{"formula": "adsorbed atomic N layer on the Ru(10-10) face", "case": "4.3 N atoms/nm²", "xc": "RPBE on rescaled rev-vdW-DF2 geometries", "remark": "the same calculation in rev-vdW-DF2 missed its lab check on pure metals", "reaction energy per N atom for NH3(g) → N* + 3/2 H2(g), negative if exothermic [eV]": 0.49}
{"formula": "adsorbed atomic N layer on the Cu(111) face", "case": "9.9 N atoms/nm²", "xc": "r2SCAN+rVV10 on rescaled rev-vdW-DF2 geometries", "remark": "the same calculation in rev-vdW-DF2 missed its lab check on pure metals; the layer reconstructs the surface, and other reconstructions may be lower; metastable, as a structure with two adatoms bonded lies lower", "reaction energy per N atom for NH3(g) → N* + 3/2 H2(g), negative if exothermic [eV]": 2.80}